[B2GP-PLYP-D3(BJ)//ωB97X-D3(BJ)] the gas-phase ion-pair formation e⁻ + Se(vinyl)2 → Se(vinyl)⁻ + C2H3⁺ + e⁻ (remark: not checked against measurements): 0 K thermochemical threshold energy = 9.57 eV